Simulation summary

## Al₄GeO₈ in C2/m, #12
GLLB-SC results
calculated minimum direct band gap: 6.879 eV

## C₃Ta₂Ti (001) in Immm, #71, 14.1 Å film
PBE results
average nearest-neighbor distance: 2.176 Å
film thickness t from the outermost nuclear positions: 12.55 Å
minimum atomic pair distance r_min: 2.091 Å